rhombohedral Re4S4Te3Se (space group R3m); HSE06; energy of mixing from ReSTe and ReSSe in the F-43m structure 10.72 meV/atom